{"compound": "CrTa3Se6", "space_group": "P6322", "method": "DFT (PBE)", "largest atomic moment [μB]": 2.91, "magnetisation [T]": 0.18, "size of the spin polarisation at Fermi level [%]": 85, "lead of parallel spins over the best other order [meV per magnetic atom]": 26}
{"compound": "Ba₂MnTcO₆", "space_group": "Fm-3m", "method": "r2SCAN+U", "largest atomic moment [μB]": 4.17, "magnetisation [T]": 0.34, "size of the spin polarisation at Fermi level [%]": 98, "lead of parallel spins over the best other order [meV per magnetic atom]": 53.3}
{"compound": "Li₆PdBr₈", "space_group": "Fm-3m", "method": "r2SCAN+rVV10", "largest atomic moment [μB]": 1.14, "magnetisation [T]": 0.00, "lead of parallel spins over the best other order [meV per magnetic atom]": -31}
{"compound": "Eu₃O₄Br", "space_group": "Cmcm", "method": "r2SCAN+rVV10", "largest atomic moment [μB]": 5.94, "magnetisation [T]": 1.45, "lead of parallel spins over the best other order [meV per magnetic atom]": 4}
{"compound": "K2NaCuCl6", "space_group": "P21/c", "method": "r2SCAN+rVV10", "largest atomic moment [μB]": 0.84, "magnetisation [T]": 0.00, "lead of parallel spins over the best other order [meV per magnetic atom]": -5.9}
{"compound": "Cr₅V₃O₁₆", "space_group": "P1", "method": "r2SCAN+U", "largest atomic moment [μB]": 2.26, "magnetisation [T]": 0.65, "size of the spin polarisation at Fermi level [%]": 100, "lead of parallel spins over the best other order [meV per magnetic atom]": 10}
{"compound": "BeCoTe₂O₆", "space_group": "P2₁", "method": "r2SCAN+U", "largest atomic moment [μB]": 2.53, "magnetisation [T]": 0.00, "lead of parallel spins over the best other order [meV per magnetic atom]": -8}
{"compound": "Ni₂MnBr₆", "space_group": "P-31m", "method": "r2SCAN+U", "remark": "the magnetic order is undecided", "largest atomic moment [μB]": 4.55, "magnetisation [T]": 0.00, "lead of parallel spins over the best other order [meV per magnetic atom]": -3}